Computed values

| Compound | Space group | Functional | m_h* (harmonic average over directions) [m_e] |
|---|---|---|---|
| chalcopyrite AgInS2 | I-42d | HSE | 0.440 |